Compound; System; Functional; Remark; Result
Cl at the Σ9 symmetric tilt grain boundary with [1-10] tilt axis and (114) habit plane in fcc Cu; solute on the Cu site 2.1 Å away from the interface plane, boundary area of 1.08 nm² per solute atom; r²SCAN; this method missed its lab check; energy of the segregated solute minus that of the solute on a substitutional site in bulk Cu -0.28 eV
Mg at the Cu/α-Al2O3 coincidence phase boundary, (111) plane of Cu against the Al-terminated (0001) plane of α-Al2O3; Γ = 1/0.72 atoms/nm², 13:4 interface supercell, twisted by 13.9°, Al2O3 lattice strained -4.2% and -4.2%; RPBE; "not checked against measurements; an idealized interface, with no sites tried inside the Al2O3; the cell's two interfaces act on each other across the thin layer"; solute segregation energy to the lowest-energy site from a substitutional site in bulk Cu (negative if bound) -2.04 eV
sulfur segregated at the Cu(111)∥C-terminated 3C-SiC(-1-1-1) coincidence interface; Γ = 1/0.72 atoms/nm², 13:9 interface supercell, twisted by 13.9°, SiC lattice strained -1.4% and -1.4%; RPBE; "not checked against measurements; an idealized interface, with no sites tried inside the SiC"; solute segregation energy to the lowest-energy site from a substitutional site in bulk Cu (negative if bound) -0.96 eV
Ge at the coincidence boundary between Cu (111) and Ru (0001); 1 solute per 0.72 nm², 13:12 surface unit cell match, twist angle 16.1°, Ru strain -2.7% and -2.7%; RPBE; "not checked against measurements; an idealized interface, with no sites tried inside the Ru"; solute segregation energy to the lowest-energy site from a substitutional site in bulk Cu (negative if bound) -0.44 eV